## HfWSe₄Cl₂ in #5
the study of doping limits (r2SCAN+rVV10, against HSE06's band edges) results
depth of the n-type pinning level below the bottom of the conduction band: 0.49 eV

## Li₃CuGa₂Al₂Ge₈N₁₆ in #6
the study of doping limits (r2SCAN, against HSE06's band edges) results
depth of the n-type pinning level below the bottom of the conduction band: 0.65 eV
p-type Fermi-level pinning energy above the valence-band maximum: 0.90 eV
minimum of the electron and hole doping limits: 0.65 eV